trigonal Ti4Nb3Pt2 in P-3m1, trigonal, neutral vacancy on the Nb sublattice (14-fold site), 36-atom cell, chemical potentials of the pure elements
functional: r²SCAN
formation enthalpy: 2.11 eV

ZrTiAu2In4 in Cmmm
functional: PBEsol+DMFT
highest long-lived on-site d-electron moment in the paramagnetic (PM) phase: 0.287 μB
largest instantaneous d-shell moment m_inst: 1.717 μB
mass enhancement factor: 1.149

gadolinia, (0001)-oriented slab, thickness ≈ 12 Å
functional: PBEsol
magnetic moment: 2.80 μB/atom

TiMnFePt in F-43m, (110) surface, 6.4 Å film
functional: optPBE-vdW
remark: doubtful
density of states within about 0.2 eV of the Fermi energy: 0.962 states/eV per atom
spin polarization around the Fermi energy: -10.51 %
maximum site-projected spin moment: 3.602 μB

A15 Mo3Sn in Pm-3n, W substituting for Sn, 1 in 8
functional: r²SCAN+SOC
substitution energy E_sub: 0.56 eV

WMoSiGe3 in Cm, (010) surface, 4.9 Å film
functional: HSE06
remark: doubtful: it includes the strain energy of another functional's geometry
surface energy γ: 2.17 J/m^2

trigonal Hf3MoC2Si2 in P3m1, trigonal
functional: r²SCAN+D3(BJ)+SOC
density of states within about 0.4 eV of the Fermi energy: 0.287 states/eV per atom

rhombohedral InAlPSb(11-20) in R3m, rhombohedral, 6.3 Å thick layer
functional: PBEsol
ionization potential (IP): 5.02 eV

orthorhombic Pt4Pd3 in Immm, orthorhombic
functional: EAM (force field)
volume: 14.8 A^3/atom

CoZnSn, (100)-oriented slab, roughly 10 angstroms thick, using the ordered phase's crystallographic axes, outermost cobalt atoms replaced by manganese
functional: LDA
computed band gap E_g: 0.00 eV

rhombohedral FrOsF6 in R-3, rhombohedral, neutral vacancy on the F sublattice, cell size N_atoms = 24
functional: BEEF-vdW
total spin magnetic moment of the cell: 10 μB
maximum site-projected spin moment: 2.925 μB

Zr4NiCu in P4/mcc, neutral Cu-on-Zr antisite, 24-atom cell, from the pure elements
functional: PBEsol
formation enthalpy: 0.75 eV